Computed values

P substituting for B at the B core of a 30° Shockley partial in BAs (boron monoarsenide) (F$\bar{4}$3m) (Burgers vector 1/6⟨112⟩, line along ⟨110⟩, glide plane (111), core structure: glide set, with its core atoms paired along the line, one defect per 13.5 Å of line) was studied in DFT-r2SCAN (remark: this method missed its lab check in Si; the clean dislocation would itself be charged; includes the potential of a charged line, which depends on the cell), where its defect–dislocation interaction energy at E$_F$ = E$_g$/2 above the VBM, attraction counted as positive, charge +1 at the core and +2 in bulk equals 1.80 eV.

Na on Cd's site at the Te core of the 30° Shockley partial in CdTe (F-43m) (Burgers vector 1/6⟨112⟩, line along ⟨110⟩, glide plane (111), lowest core structure found, one defect per 18.5 Å of line) was studied in dielectric-dependent r2SCAN hybrid on r2SCAN geometries (remark: the same calculation in r2SCAN missed its lab check in Si; the core shifts or is rebuilt, so it depends on the defects' spacing; includes the potential of a charged line, which depends on the cell), where its binding energy of the defect to the dislocation, positive for attraction, Fermi level 57% of the way from VBM to CBM, charge state +1 at the core vs -1 in the bulk equals 0.37 eV.

Sb_Au at the 60° 1/2⟨110⟩ dislocation in Au (gold) (Fm$\bar{3}$m) (b = 1/2⟨110⟩, line direction ⟨110⟩, slip plane (111), defect spacing of 8.7 Å along the line) was studied in r2SCAN on PBEsol geometries (remark: this method missed its lab check in other metals), where its E$_b$ to the dislocation, positive if attractive equals 0.29 eV.

Interstitial Cu at the Al core of the perfect 60° dislocation in AlAs (F-43m) (Burgers vector 1/2⟨110⟩, line along ⟨110⟩, glide plane (111), core structure: glide set, with a 5/7 ring and a single period, one defect per 16.1 Å of line) was studied in DFT-r2SCAN (remark: this method missed its lab check in Si; includes the potential of a charged line, which depends on the cell), where its defect–dislocation interaction energy at E$_F$ = E$_g$/2 above the VBM, attraction counted as positive, charge -1 at the core and +1 in bulk equals 0.74 eV, its defect–dislocation binding energy for q = +1, positive for attraction equals 0.34 eV and its defect–dislocation binding energy for q = -1, positive for attraction equals 2.53 eV.

Substitutional Cu on the Si site at the C core of the basal 90° Shockley partial dislocation in SiC (carborundum) (P6$_3$mc) (4H polytype, Burgers vector 1/3⟨1-100⟩, line along ⟨11-20⟩, glide plane (0001), core structure: glide set, with the single-period reconstruction, one defect per 12.3 Å of line) was studied in HSE06 on r2SCAN geometries (remark: the same calculation in r2SCAN missed its lab check in Si), where its binding energy to the dislocation (positive = attractive) at a Fermi level 0.51 eV above the VBM equals 1.89 eV and its binding energy to the dislocation (positive = attractive) at a Fermi level 2.61 eV above the VBM equals 1.00 eV.

Within dielectric-dependent r2SCAN hybrid on r2SCAN geometries, H_i at the interstitial-type Frank partial in C (carbon) (Fd$\bar{3}$m) (Burgers vector 1/3⟨111⟩, line along ⟨110⟩, fault plane (111), core structure: 5/7 ring, with every atom fourfold, one defect per 10.1 Å of line) (remark: the same calculation in r2SCAN missed its lab check in Si) is found to have a defect–dislocation binding energy for q = 0, positive for attraction of 4.04 eV.

Within HSE06 on r2SCAN geometries, Ta interstitial at the perfect screw (0°) dislocation in Si (elemental silicon) (Fd$\bar{3}$m) (Burgers vector 1/2⟨110⟩, line along ⟨110⟩, core structure: glide set, reconstructed with a double period, one defect per 15.4 Å of line) (remark: the same calculation in r2SCAN missed its lab check) is found to have a binding energy to the dislocation (positive = attractive) at a Fermi level 0.22 eV above the VBM of 1.04 eV and a binding energy to the dislocation (positive = attractive) at a Fermi level 0.95 eV above the VBM of 1.57 eV.

Sn on Zn's site at the perfect basal screw dislocation in ZnO (P63mc) (Burgers vector 1/3⟨11-20⟩, line along ⟨11-20⟩, core structure: shuffle set, in the middle of a six-membered ring, one defect per 12.9 Å of line) was studied in DFT-r2SCAN (remark: this method missed its lab check in Si; the core shifts or is rebuilt, so it depends on the defects' spacing), where its binding energy to the dislocation (positive = attractive) at a Fermi level 0.01 eV above the VBM equals 0.42 eV and its binding energy to the dislocation (positive = attractive) at a Fermi level 1.19 eV above the VBM equals 0.42 eV.

Substitutional Ar on the Ta site at the 1/2⟨111⟩ 71° mixed dislocation in Ta (elemental tantalum) (Im$\bar{3}$m) (b = 1/2⟨111⟩, line direction ⟨111⟩, slip plane (110), defect spacing of 8.5 Å along the line) was studied in RPBE on PBEsol geometries (remark: the same calculation in r2SCAN missed its lab check), where its E$_b$ to the dislocation, positive if attractive equals 0.93 eV.

Sb substituting for P at the P core of a 30° Shockley partial in InP (indium monophosphide) (F$\bar{4}$3m) (Burgers vector 1/6⟨112⟩, line along ⟨110⟩, glide plane (111), core structure: glide set, with its core atoms paired along the line, one defect per 16.7 Å of line) was studied in DFT-r2SCAN (remark: this method missed its lab check in Si), where its defect–dislocation binding energy for q = 0, positive for attraction equals 0.27 eV.

Sb-site O at the 90° Al-core Shockley partial in AlSb (aluminium antimonide) (F$\bar{4}$3m) (Burgers vector 1/6⟨112⟩, line along ⟨110⟩, glide plane (111), core structure: glide set, with the double-period reconstruction, one defect per 17.5 Å of line) was studied in DFT-r2SCAN (remark: this method missed its lab check in Si; the core shifts or is rebuilt, so it depends on the defects' spacing; includes the potential of a charged line, which depends on the cell), where its binding energy to the dislocation (positive = attractive) at a Fermi level 0.31 eV above the VBM equals 1.36 eV and its binding energy to the dislocation (positive = attractive) at a Fermi level 0.85 eV above the VBM equals 0.96 eV.

Within DFT-r2SCAN, As on Ga's site at the P core of the perfect 60° dislocation in GaP (gallium monophosphide) (F$\bar{4}$3m) (Burgers vector 1/2⟨110⟩, line along ⟨110⟩, glide plane (111), core structure: glide set, with a 5/7 ring and a single period, one defect per 15.4 Å of line) (remark: this method missed its lab check in Si) is found to have a defect–dislocation interaction energy at E$_F$ = E$_g$/2 above the VBM, attraction counted as positive, charge 0 at the core and +1 in bulk of 1.23 eV, a defect–dislocation binding energy for q = +2, positive for attraction of 1.36 eV, a defect–dislocation binding energy for q = +1, positive for attraction of 0.83 eV and a defect–dislocation binding energy for q = 0, positive for attraction of 1.17 eV.

B on an interstitial site at the 90° (edge) 1/2⟨111⟩ dislocation in Nb (columbium) (Im$\bar{3}$m) (b = 1/2⟨111⟩, line direction ⟨112⟩, slip plane (110), defect spacing of 8.0 Å along the line) was studied in DFT-PBEsol (remark: the same calculation in r2SCAN missed its lab check in other metals), where its E$_b$ to the dislocation, positive if attractive equals 0.99 eV.

Within dielectric-dependent r2SCAN hybrid on r2SCAN geometries, F interstitial at the As-core 30° Shockley partial dislocation in GaAs (gallium monoarsenide) (F$\bar{4}$3m) (Burgers vector 1/6⟨112⟩, line along ⟨110⟩, glide plane (111), core structure: glide set, with its core atoms paired along the line, one defect per 16.0 Å of line) (remark: the same calculation in r2SCAN missed its lab check in Si; includes the potential of a charged line, which depends on the cell) is found to have a defect–dislocation binding energy for q = -1, positive for attraction of 1.16 eV.

Within r2SCAN on PBEsol geometries, Si_Pt at the 60° 1/2⟨110⟩ dislocation in Pt (platinum) (Fm$\bar{3}$m) (b = 1/2⟨110⟩, line direction ⟨110⟩, slip plane (111), defect spacing of 8.3 Å along the line) (remark: this method missed its lab check in other metals) is found to have an E$_b$ to the dislocation, positive if attractive of 1.07 eV.

Within dielectric-dependent r2SCAN hybrid on r2SCAN geometries, B on Ga's site at the Ga core of the 30° Shockley partial in GaSb (F-43m) (Burgers vector 1/6⟨112⟩, line along ⟨110⟩, glide plane (111), core structure: glide set, with its core atoms paired along the line, one defect per 17.3 Å of line) (remark: the same calculation in r2SCAN missed its lab check in Si; an electronic state is unsure) is found to have a defect–dislocation binding energy for q = 0, positive for attraction of 0.35 eV.

Within dielectric-dependent r2SCAN hybrid on r2SCAN geometries, Se-site As at the 30° Zn-core Shockley partial in ZnSe (zinc monoselenide) (F$\bar{4}$3m) (Burgers vector 1/6⟨112⟩, line along ⟨110⟩, glide plane (111), core structure: glide set, unreconstructed, one defect per 16.0 Å of line) (remark: the same calculation in r2SCAN missed its lab check in Si; includes the potential of a charged line, which depends on the cell) is found to have a defect–dislocation binding energy for q = -1, positive for attraction of 0.72 eV.

Within HSE06 on r2SCAN geometries, interstitial palladium atom at a pure-edge Lomer dislocation in Ge (germanium) (Fd$\bar{3}$m) (Burgers vector 1/2⟨110⟩, line along ⟨110⟩, glide plane (001), core structure: 5/7 ring, one defect per 16.1 Å of line) (remark: the same calculation in r2SCAN missed its lab check in Si; an electronic state is unsure; the crystal between the cell's cores is strongly sheared) is found to have a defect–dislocation binding energy for q = 0, positive for attraction of 1.00 eV.

Ge_Al at a c-type screw threading dislocation in AlN (aluminium nitride) (P6$_3$mc) (screw dislocation, b = [0001], line parallel to b, lowest-energy core configuration found, 1 defect per 10.0 Å of dislocation length) was studied in HSE06 on r2SCAN geometries (remark: the same calculation in r2SCAN missed its lab check in Si), where its binding energy to the dislocation (positive = attractive) at a Fermi level 1.8 eV above the VBM equals 0.38 eV and its binding energy to the dislocation (positive = attractive) at a Fermi level 3.94 eV above the VBM equals 2.50 eV.

Ni-site W impurity at the edge dislocation (b = 1/2⟨110⟩) in Ni (nickel) (Fm$\bar{3}$m) (b = 1/2⟨110⟩, line direction ⟨112⟩, slip plane (111), defect spacing of 8.7 Å along the line) was studied in RPBE (remark: the same calculation in r2SCAN missed its lab check), where its E$_b$ to the dislocation, positive if attractive equals 0.28 eV.

V solute substituting for Al at the 60° dislocation with Burgers vector 1/2⟨110⟩ in Al (aluminium) (Fm$\bar{3}$m) (b = 1/2⟨110⟩, line direction ⟨110⟩, slip plane (111), defect spacing of 8.5 Å along the line) was studied in r2SCAN on PBEsol geometries (remark: this method missed its lab check), where its E$_b$ to the dislocation, positive if attractive equals 0.02 eV.

Within dielectric-dependent r2SCAN hybrid on r2SCAN geometries, Ga-site Li at an a+c mixed threading dislocation (TMD) in GaN (gallium mononitride) (P6$_3$mc) (1/3⟨11-23⟩ dislocation on (1$\bar{1}$00), line parallel to [0001], energetically preferred core among those found, defect–defect distance along the line 10.4 Å) (remark: the same calculation in r2SCAN missed its lab check in Si; may not be converged with the cell's size) is found to have a defect–dislocation interaction energy at E$_F$ = E$_g$/2 above the VBM, attraction counted as positive, charge 0 at the core and -2 in bulk of 2.70 eV.